Computed values

## α-cristobalite SiO2(101) with 4.9 single silanols per nm², band of the Si-O stretch of OH bonded to Si (the higher in wavenumber of 2 such; one mode per cell) at the reacting site after the step O-SiH3* + H2O → O-SiH2(OH)* + H2 (earlier: SiH3(NiPr2) binds at O-H and loses NiPr2 as HNiPr2), 1.6 nm² cell
rev-vdW-DF2 results
remark: not checked against measurements; the product may have lower forms
infrared intensity (per cell, field normal to the surface): 110 km/mol

## otherwise H-covered Si(001)-2×1, band of the antisymmetric deformation of GeH3 bonded to Ge (2 modes per cell) at the reacting site after the step Ge2H6(g) → Ge2H5* + H* (at the two atoms of one dimer (bare Si and bare Ge)), 2.4 nm² cell
DFT-PBEsol results
remark: not checked against measurements; the product may have lower forms; rough, from few k-points
infrared intensity (per cell, summed over both in-plane directions): 48 km/mol